Computed values

| Crystal | Symmetry | Functional | Remark | Result |
|---|---|---|---|---|
| BaSr3Ag4 | Pm | DFT-r2SCAN | - | elastic constant (C44) 17.1 GPa; elastic constant (C55) 13.8 GPa; elastic constant (C66) 18.3 GPa; elastic constant (C15) 0.4 GPa; elastic constant (C25) 0.2 GPa; elastic constant (C35) -0.7 GPa |
| Rb3TiBr6 | P21/c | r²SCAN+U+rVV10 | - | electron density of states mass 8.4 m_e; effective density of conduction states at 300 K 6.1e+20 per cm³; distance to the next conduction band of its spin 0.00 eV; distance to the conduction bottom of the other spin 0.68 eV; hole mass 27 m_e; hole density of states mass 11 m_e |
| Ca5YAu6 | Immm | DFT-r2SCAN | metallic, and in good metals electrons carry most of the heat | bulk over shear modulus 2.45; longitudinal sound speed 3.27 km/s; transverse sound speed 1.68 km/s; mean sound speed 1.88 km/s; Debye temperature 196 K; minimum lattice thermal conductivity 0.45 W/(m K) |
| PbGa2Cl6 | C2/c | r²SCAN+rVV10 | - | mean Bader charge (Pb) 1.28 e; mean Bader charge (Ga) 1.13 e; mean Bader charge (Cl) -0.59 e |
| K2ZnTe2 | Ibam | r²SCAN+rVV10 | - | distance to the next valence band 0.00 eV |
| BaIn(BO3)F2 | P63/m | DFT-r2SCAN | - | hole mass (in the ab plane) 3.9 m_e |
| C14H16B2FeO4 | C2/m | r²SCAN+rVV10 shifted to the HSE06 gap | - | refractive index at 589 nm (along b) 1.69; refractive index at 589 nm (at 6° from a) 1.74; refractive index at 589 nm (nearly perpendicular to the ab plane) 1.79 |
| Ba2NiRh | R3m | r²SCAN+rVV10 | - | reflectance (450 nm) 47 %; reflectance (550 nm) 45 %; reflectance (633 nm) 42 %; reflectance (650 nm) 43 % |
| Ag2SeF6 | P4_2/mnm | DFT-r2SCAN | - | mean electron mass 1.80 m_e |
| RhPdGa2 | P4/mmm | DFT-r2SCAN | - | states at the Fermi level per eV per atom of its element (Rh 4d) 0.61; states at the Fermi level per eV per atom of its element (Pd 4d) 0.25; states at the Fermi level per eV per atom of its element (Ga 4s) 0.13; states at the Fermi level per eV per atom of its element (Ga 4p) 0.24 |
| TiTaCo2Ir2Zn2 | P-4m2 | DFT-r2SCAN | - | electrons per atom (filled shells, Ir 5d) 8.1; band centre from the Fermi level (filled shells, Ir 5d) -3.29 eV; electrons per atom (filled shells, Zn 3d) 9.9; band centre from the Fermi level (filled shells, Zn 3d) -7.18 eV |
| ScIn2Al | P4/mmm | DFT-r2SCAN | - | colour CIELAB (L*) 87; colour CIELAB (a*) -2; colour CIELAB (b*) 5; colour CIELAB (C*) 6 |
| LaScAl4 | R-3m | DFT-r2SCAN | - | resistivity times mean free path along worst axis 21.5 ×10⁻¹⁶ Ω m² |
| SrMg2Ge2 | I4/mmm | DFT-r2SCAN | - | volume 23.4 Å³/atom |
| Ba2Pt2In | Immm | DFT-r2SCAN | - | bulk modulus 58 GPa |
| Y2MgRu5B2 | P4/mbm | DFT-r2SCAN | - | nearest neighbours (Ru–B) 2.21 Å; nearest neighbours (Y–B) 2.73 Å; nearest neighbours (Mg–Ru) 2.74 Å |